DFT results

monoclinic Cs2TlInI4 (cesium thallium indium iodide) (space group P2/m)
functional: PET-OMat-S (machine-learned potential)
formation energy: -1.17 eV/atom